DFT results

Task: estimate the transition-state theory on r2SCAN+rVV10 result for MoOCl4 adsorbed on a full inhibitor layer of butylphosphonic acid (bound by BuPO3H2 + OH* → PC4H10O3* + H2O; 3.4 per nm²) on a-SiO2 slab with 4.1 surface OH per nm² (cell footprint 1.45 nm²) (remark: not checked against measurements; one patch of a glass that a learned potential made; the slab has a lower form; with estimated vibrations).
Answer: kB T² d ln k_des/dT for molecular desorption at 400 °C 0.62 eV, log10 of the pre-exponential factor for molecular desorption in s⁻¹ at 400 °C 16.6, log10 of the rate constant for non-dissociative desorption in s⁻¹ at 250 °C 10.6, log10 of the rate constant for non-dissociative desorption in s⁻¹ at 400 °C 11.9 and log10 of the rate constant for non-dissociative desorption in s⁻¹ at 550 °C 12.8